Within MS2, Be₂Zn₆S₆TeSe in Pm, no. 6 (remark: doubtful: it includes the strain energy of another functional's geometry) is found to have a formation energy of -0.73 eV per atom.